First-principles data

Formula  Case  Theory  Remark  Result
β-Si3N4 (0001) surface with NH2 and NH densities of 6.0 and 6.0 nm⁻², respectively  reaction N-MoF5* + N2H4 → N-MoF4(NHNH2)* + HF (co-reactant's ligand exchange; following N-H* + MoF6 → N-MoF5* + HF; the grafted Mo is bonded to one N of the surface; one surface proton has also moved), lateral cell area of 1.50 nm²  r2SCAN+rVV10  -  ZPE(adsorbed state before reaction) − ZPE(separated reactants) 0.14 eV; zero-point energy correction to the reaction energy from the separated reactants to the separated products -0.05 eV
Ge(111) surface with each topmost Ge atom bonded to one F atom  etch step (*Ge)2GeF2 + HF(g) → (*Ge)GeF3 + *GeH (HF breaking the Ge-Ge back bond; once the site has reacted with 1 F2), 1.25 nm² slab model  r2SCAN+rVV10  an adsorbed atom starts beneath the surface  ΔE_ZPE of adsorption into the pre-reaction state 0.07 eV
monolayer h-BN  reaction MoCl5 → MoCl4* + Cl* (dissociative adsorption), lateral cell size 1.35 nm²  r2SCAN+rVV10  -  change in zero-point energy upon adsorption, before any reaction 0.02 eV
amorphous SiO2 with 4.1 OH per nm²  reaction (O)2HfCl2* + H2O → (O)2HfCl(OH)* + HCl (co-reactant's ligand exchange; following O-H* + HfCl4 → O-HfCl3* + HCl and then O-H* + O-HfCl3* → (O)2HfCl2* + HCl; the grafted Hf is bonded to two O and one OH of the surface), 1.45 nm² cell  r2SCAN+rVV10  one patch of a glass that a learned potential made  ZPE(adsorbed state before reaction) − ZPE(separated reactants) 0.10 eV; zero-point energy correction to the reaction energy from the separated reactants to the separated products -0.07 eV
bixbyite In2O3(111) with a bridging hydroxyl coverage of 3.4 OH/nm²  reaction O-H* + Si2Cl6 → O-Si(SiCl3)Cl2* + HCl (first ligand exchange; SiCl3 = trichlorosilyl), lateral cell area of 1.78 nm²  r2SCAN+rVV10  -  ZPE(adsorbed state before reaction) − ZPE(separated reactants) 0.07 eV
NH2/H-terminated Si(100)-(2×1), one of each per dimer, with all NH2 groups on the same side of the dimer row  reaction N-H* + Hf(NEtMe)4 → N-Hf(NEtMe)3* + HNEtMe (first ligand exchange), lateral cell area of 1.18 nm²  r2SCAN+rVV10  -  ZPE(adsorbed state before reaction) − ZPE(separated reactants) 0.03 eV; zero-point energy correction to the reaction energy from the separated reactants to the separated products 0.02 eV
β-ZrF4(100) surface  ligand transfer F* + TiCl4 → Cl* + TiFCl3, which hands Cl to a top Zr atom (originally bonded to 6 F), A = 1.54 nm² per surface cell  r2SCAN+rVV10  -  ZPE correction to E_ads before reaction 0.05 eV; zero-point energy correction to the reaction energy, from separated reactants to separated products 0.00 eV
0.25 ML O(hcp)/Ru(0001) in the (2×2) phase  reaction TiCl4 → TiCl3* + Cl* (dissociative adsorption), lateral cell area of 1.01 nm²  r2SCAN+rVV10  -  ZPE(adsorbed state before reaction) − ZPE(separated reactants) 0.01 eV; difference in zero-point energy between the product and the separated reactants (product minus reactants) 0.02 eV
hydroxylated HfO2 (monoclinic) (-111), 2.3 terminal + 2.3 bridging OH/nm^2  reaction O-H* + SiH3(NSi2H6) → O-SiH3* + disilazane (first ligand exchange), lateral cell area of 1.31 nm²  r2SCAN+rVV10  a more strongly bound state lies off this path  ZPE(adsorbed state before reaction) − ZPE(separated reactants) 0.07 eV
amorphous InGaZnO4 with a surface OH concentration of 6.9 per nm²  reaction O-BCl2* + H2O → O-BCl(OH)* + HCl (co-reactant's ligand exchange; following O-H* + BCl3 → O-BCl2* + HCl; the grafted B is bonded to one O and one OH of the surface), lateral cell area of 1.16 nm²  r2SCAN+rVV10  one patch of a glass that a learned potential made  ZPE(adsorbed state before reaction) − ZPE(separated reactants) 0.12 eV; zero-point energy correction to the reaction energy from the separated reactants to the separated products -0.02 eV
fluorinated (0001)-oriented alpha-phase Al2O3, fluorine areal density 15.3×10¹⁴ cm⁻²  ligand transfer F* + Hhfac → hfac* + HF, which hands hfac to a top Al atom (originally bonded to 3 O and 3 F), A = 1.37 nm² per surface cell  r2SCAN+rVV10  -  ZPE correction to E_ads before reaction 0 eV
clean wurtzite ZnO(10-10) surface  ligand transfer O* + Htfac → O-H* + tfac* (tfac = trifluoroacetylacetonate), which hands tfac to a top Zn atom (originally bonded to 3 O), A = 1.34 nm² per surface cell  r2SCAN+rVV10  -  ZPE correction to E_ads before reaction 0 eV; reaction ZPE change, ΔZPE_rxn (product minus separated reactants) 0.01 eV